At the OFR2 level, CrIr3 (Pm-3m) (+0.75% [111] uniaxial strain) shows a magnetization M of 0.31 μB per atom. At the HSE level, Na2UO3 (C2/m) shows a magnetization M of 0.33 μB per atom. According to HSE, MnRhCoSi (F-43m) (-3% equibiaxial strain in (001), other strain components zero) has a magnetization M of 1.25 μB per atom. At the GGA-PBEsol level, HoInSe2 (R-3m) shows a magnetization M of 0.95 μB per atom.